Simulation summary

a hexagonal CdSe (0001)A/Ca$_2$Si (100) junction, coincidence cell 3 was studied in r2SCAN+rVV10, where its work of separation (WoS) equals 1.54 J/m², its smallest cross-interface atomic separation equals 2.60 Å and its interface dipole potential step ΔV equals 2.10 eV.
a HfGe$_2$ (021)/NaTmS$_2$ (10$\bar{1}$4) junction was studied in r2SCAN+rVV10 (remark: this method failed a lab check: work of separation), where its work of separation (WoS) equals 0.544 J/m².
Within r2SCAN+rVV10, Fm-3m Co2MnGa(100) on P4/nmm LaSF(101), fit 2 (remark: this method failed a lab check: work of separation) is found to have a work of separation (WoS) of 1.88 J/m².
Within r2SCAN+rVV10, a MgAl$_2$O$_4$ (110)/MgSe (100) junction is found to have a work of separation (WoS) of 1.18 J/m², a smallest cross-interface atomic separation of 1.94 Å and an interface dipole potential step ΔV of -0.255 eV.
Pm-3m NbIr3(110) on Pm-3n V3Si(110) was studied in r2SCAN+rVV10, where its work of separation (WoS) equals 7.06 J/m², its smallest cross-interface atomic separation equals 2.40 Å and its Φ(NbIr$_3$) − Φ(V$_3$Si) equals 0.807 eV.
a FeAl$_3$Si$_2$ (110)/rhombohedral Al$_2$O$_3$ (0001) junction was studied in r2SCAN+rVV10 (remark: this method failed a lab check: work of separation), where its work of separation (WoS) equals 1.82 J/m².
a RbHgF$_3$ (100)/RbCaF$_3$ (100) junction was studied in r2SCAN+rVV10, where its work of separation (WoS) equals 0.996 J/m², its smallest cross-interface atomic separation equals 2.21 Å and its interface dipole potential step ΔV equals 0.306 eV.
Within r2SCAN+rVV10, a MgB$_2$ (0001)/CuScO$_2$ (11$\bar{2}$2) junction (remark: this method failed a lab check: work of separation) is found to have a work of separation (WoS) of 2.45 J/m².